Calculated properties

* V_Ge near the HfO2/Ge(001) interface, on the Ge side, 7.5 Å from interface 1 (HfO2 on the top (001) face of Ge), site with 4 Ge nearest neighbors: HSE06 (remark: one site in one model; a nearby site is lower; a lower state of another sort isn't counted; not converged with the cell's size; this method missed its lab check) thermodynamic charge-state transition energy (0/-1) from the top of the germanium valence band 0.20 eV, distance of the (0/-1) trap level below EC of Ge 0.47 eV, 0/-1 CTL referenced to the VBM of amorphous HfO2 1.99 eV, EC − Et (0/-1, a-HfO2) 3.56 eV
* V_Ge near the GeO2/Ge(001) interface, 7.9 Å into the Ge from interface 1, at a site bonded to 4 Ge: r2SCAN (remark: one site in one model; one charge is only metastable; not converged with the cell's size; the same calculation in HSE06 missed its lab check) thermodynamic charge-state transition energy (+1/0) from the top of the germanium valence band -0.45 eV, thermodynamic charge-state transition energy (0/-1) from the top of the germanium valence band -0.13 eV, thermodynamic charge-state transition energy (-2/-3) from the top of the germanium valence band 0.51 eV
* an O vacancy with added H near the interface of Al2O3 on Ge(001), 0.4 Å into the amorphous Al2O3 from interface 1, the upper (001) face of Ge against Al2O3: HISS (remark: one site in one model; a metastable level in HSE06; includes a wider rearrangement of the stack; its rebonding leaves an atom further out short of a bond; the same calculation in HSE06 missed its lab check) thermodynamic charge-state transition energy (0/-1) from the top of the germanium valence band 0.25 eV